Computed values

[GFN1-xTB (tight binding)] corundum-type titanium(III) oxide, -0.5% uniaxial strain parallel to [11-20]: mean density of states in a window of roughly ±0.2 eV centred on EF = 1.795 states/eV per atom, strain energy = 0.102 meV per atom, uniaxial stress σ (positive in tension) = -0.810 GPa
[LDA] trigonal ordered SnS0.5SeTe0.5 (P3m1), under 4 GPa pressure: mean density of states in a window of roughly ±0.2 eV centred on EF = 0.499 states/eV per atom